1. InGaZnO₄ (amorphous, low density, 5.24 g/cm³), O atom (bonded to 1 In, 1 Ga and 2 Zn; to 1 In, 1 Ga and 1 Zn without the defect; 3.09 Å from the defect) at interstitial H (charge -1; as a hydroxyl; nearest metals Ga at 2.4 Å, Zn at 2.8 Å, In at 2.9 Å, Ga at 3.0 Å and Ga at 3.2 Å): r2SCAN meta-GGA (remark: not checked against measurements; a learned potential made the glass; it may ionize in a larger cell; metals trap two of the electrons, and in HSE06 such forms are almost never as stable as charge +1; includes a lasting rearrangement of the glass; without the cell's charged background, about 0.2 eV higher per unit of positive charge; with the core hole its sign may differ) ΔEB(O 1s, initial state) with respect to the pristine-film O average 0.05 eV, initial-state ΔBE(O 1s) vs. the same atom without the defect 0.20 eV